Formula & Functional & Remark & Electron barrier [eV] & Hole barrier [eV] \\
\hline
VB$_{2}$(10$\bar{1}$2)/Te(10$\bar{1}$0) contact & r2SCAN+rVV10 with HSE06 band edges & this method failed a lab check: a barrier's change between two metals on one substrate & 0.209 & 0.203 \\
HoS(100)/LaCuOSe(102) contact & r2SCAN+rVV10 with HSE06 band edges & this method failed a lab check: a barrier's change between two metals on one substrate; 4f levels left out & 0.600 & 2.02 \\